Computed values

ωB97X-D3(BJ) run on gas-phase silylation Ir(CH2CHCHCH2)Cp + SiH4 → Ir(CH2CHCHCH2)(SiH3) + CpH finished: ΔSTS (298 K, 1 bar, singlet, step 2 of 2, vs. separated reactants) = -139.9 J/(mol K), vibrational zero-point term in H(TS) − H(separated reactants) for elementary step 2 of 2 along the singlet route = 0.4 kJ mol⁻¹
DFT-r2SCAN run on amorphous In-Ga-Zn-O (In:Ga:Zn = 4:2:3), O atom (bonded to 1 In, 1 Ga and 1 Zn; 3.52 Å from the defect) at interstitial H (charge -1; as a hydroxyl; nearest metals Zn at 2.3 Å, Zn at 2.5 Å, Zn at 2.7 Å, In at 2.7 Å and In at 2.8 Å) (remark: such values missed their lab check; a learned potential made the glass; it may ionize in a larger cell; metals trap two of the electrons, and in HSE06 such forms are almost never as stable as charge +1) finished: ¹⁷O quadrupolar coupling constant C_Q = 5.22 MHz, ηQ = 0.64
B2GP-PLYP-D3(BJ)//ωB97X-D3(BJ) run on ion-pair dissociation of gaseous W(PF3) into W⁺ and PF3⁻ by electron impact (remark: not checked against measurements; a ground state's spin is unsure) finished: reaction threshold energy from thermochemistry at 0 K = 9.02 eV
RPBE//rev-vdW-DF2 run on Al(CH3)2Cp adsorbed on Al/Rh-terminated RhAl(110) (remark: the same calculation in rev-vdW-DF2 missed its lab check) finished: formation energy (against Al(CH3)2Cp(g)) = -0.51 eV, formation energy relative to Al(s), CH4(g) and H2(g) = 7.30 eV
optB86b-vdW run on 5-layer stack of BN in Ab Bc Ab Ba Cb stacking, sites labeled bottom to top, uppercase for anions and lowercase for cations (remark: not checked against measurements) finished: a (fixed at the monolayer value) = 2.510 Å, layer-layer binding energy per vdW interface = 25.48 meV/Å^2, potential step (top vacuum minus bottom vacuum) = -147.5 mV, out-of-plane 2D polarization (positive upward) = -1.306 pC/m
HSE06 ΔSCF on r2SCAN+rVV10 geometries run on amorphous Al2O3 with 7.2 OH groups/nm², surface Al atom (bonded to 5 O, and to O of the adsorbate; 1.9 Å below the adsorbate-free surface's top heavy atom) beside intact adsorbed tBuOH, areal coverage of 0.90 per square nanometer (remark: one small patch, and a learned potential made the glass; the surface is metastable, as it has a lower form) finished: binding energy offset of the aluminum 2p3/2 photoemission peak from the substrate's own peak = 0.80 eV
r2SCAN-D4//ωB97X-D3(BJ) run on the gas-phase dissociation SiFBrI2 → SiBrI2 + F (remark: not checked against measurements) finished: bond dissociation energy (BDE) at 0 K = 6.06 eV
DFT (LDA) run on rutile-type TiO2–ZrO2 superlattice with (110) interfaces, 1 and 1 cation planes in turn, stress-free, space group Pc, the ideal rutile cell's axes a ≤ b, single domain at 0 K and fixed strain (remark: the same calculation in r2SCAN+rVV10 missed its lab check; the cell is polar, so this may be a frozen ferroelectric's response; undoped rutile TiO2 comes out much too soft) finished: relative permittivity perpendicular to the layers, evaluated between ±1 MV/cm = 52.4, out-of-plane polarisation induced by a field of 1 MV/cm = 4.55 μC/cm², stored energy density at an out-of-plane field of 1 MV/cm = 2.27 J/cm³
RPBE//rev-vdW-DF2 run on H loss from CHC* to give C2* and H* on the Si-terminated (210) facet of TiSi (axis convention b < c < a) finished: forward barrier Ea,fwd, referenced to the adsorbed reactant = 1.21 eV
r2SCAN ΔSCF on r2SCAN+rVV10 geometries run on pristine Cu(111), C atom (bonded to 2 H and 2 C; one of 2 alike) of intact adsorbed BuOH, areal coverage of 1.14 per square nanometer (remark: not checked against measurements) finished: initial-state part of the C 1s shift (relative to C bonded to 2 H and 2 C in gaseous BuOH, 1.52 and 1.52 Å from its heavy neighbours, after adding the adsorbate-free surface's work function) = 1.15 eV
r2SCAN on PBEsol geometries run on Rh (Fm-3m), randomly placed interstitial H atoms, c = 5.8/100 per lattice site finished: density of states at the Fermi level = 1.1 states/(eV atom)
rev-vdW-DF2 run on (310)-oriented CuAl surface (C2/m), outer planes as cut: Cu/Al/Cu/Cu at depths of 0.0/0.3/0.6/0.8 Å, axes: 12.1 × 4.1 × 6.9 Å (remark: not checked against measurements) finished: work function = 4.65 eV